InGaSSe [Cm, no. 8], free-standing 2D crystal, 2 layers thick by rev-vdW-DF2 => calculated band-gap energy 1.48 eV
Cd₂SnSe₄ [I4̄, no. 82] by hybrid DFT (HSE06) => calculated largest energy gap near the Fermi level 1.708 eV, calculated ε(lowest unoccupied) − ε(highest occupied) 1.708 eV
CaGa2SiN4 [I-42m], (100) surface, 12.3 Å film by hybrid DFT (HSE06) => EA 4.54 eV
(010) Pt₂B surface [Fddd, no. 70], 10.7 Å thick film by DFT (PBEsol) => specific surface energy 1.71 J m-2